Compound & System & Theory & Remark & Result \\
\hline
clean Ta(110) & ordered monolayer of the phosphonic acid C4H11O3P (R-PO(OH)2 → RPO3* + H2, R = butyl) & optB88-vdW on rev-vdW-DF2 geometries & not checked against measurements; a small difference, which magnifies errors & reaction energy per added molecule (on going from 3.72 to 4.35 per nm², negative if favourable) -3.2 eV; reaction energy per added molecule (on going from 4.35 to 5.21 per nm², negative if favourable) -2.3 eV \\
bare (010) surface of NiSi (space group Pnma, b < a and b < c) & C atom (bonded to 2 H, N and C; C-N 1.49 Å, C-C 1.52 Å; one of 2 alike) of intact adsorbed SiH2(NEt2)2, coverage 0.44 per nm² & RPBE ΔSCF on r²SCAN+rVV10 geometries & its lab check passed, but had no case like this; the thin slab distorts; the surface is metastable, as it has a lower form & core-level C 1s binding energy (from the Fermi level, calibrated to one measured line) 285.82 eV \\
reaction Hf(cyclo[C(CH2)CHCHCHCH])(MeCp)* → Hf(MeCp)* + cyclo[C(CH2)CHCHCHCH]* on Hf/N-terminated HfN(100) & - & harmonic transition-state theory on r²SCAN+rVV10//rev-vdW-DF2 & the same calculation in rev-vdW-DF2 missed its lab check on barriers; an adsorbate's ring lies on the surface, and has nearly left its metal; the barrier may be far too high, as the path may not begin at the reactant's lowest pose; DFT didn't follow the whole path & log10 of the forward rate constant in s⁻¹ (200 °C) -4.0; log10 of the forward rate constant in s⁻¹ (300 °C) -1.0; log10 of the forward rate constant in s⁻¹ (400 °C) 1.1 \\
the gas-phase oxidative addition Ru(PF3)4 + HCl → RuHCl(PF3)4 & - & PBE0-D3(BJ)//ωB97X-D3(BJ) & the same calculation in ωB97M-V missed its lab check on transition metals' reaction enthalpies & reaction enthalpy at 298 K -172.7 kJ/mol \\